Calculated properties

GeSe8Sn3 (P2/m, No. 10) was studied in HSE06+D3(BJ) (remark: doubtful: it includes the strain energy of another functional's geometry), where its energy relative to the ordered P-3m1 structure equals 1.010 meV atom⁻¹. Within DFT-LDA, Al2SeS (P3m1) is found to have an energy relative to the ordered P-3m1 structure of 0.171 meV atom⁻¹. Within DFT (PBE), AlCNbTi (P-6m2, No. 187) (remark: doubtful: it includes the strain energy of another functional's geometry) is found to have an energy relative to the ordered P-3m1 structure of -22.70 meV atom⁻¹. Mo2N3W (P-6m2, No. 187) was studied in DFT (PBE) (remark: doubtful: it includes the strain energy of another functional's geometry), where its energy relative to the ordered P-3m1 structure equals 2.228 meV atom⁻¹. MoTe4W (P3m1, No. 156) was studied in MACE-MPA-0 (machine-learned potential) (remark: doubtful: it includes the strain energy of another functional's geometry), where its energy relative to the ordered P-3m1 structure equals -0.022 meV atom⁻¹. Within r2SCAN meta-GGA, Ge2Sc2Te5 (P3m1, No. 156) (P3m1 order with 36% unlike pairs) (remark: doubtful: it includes the strain energy of another functional's geometry) is found to have an energy relative to the ordered P-3m1 structure of 1.037 meV atom⁻¹. Within DFT (PBE), AlGaIn2O4 (P312, No. 149) is found to have an energy relative to the ordered P-3m1 structure of -3.683 meV atom⁻¹.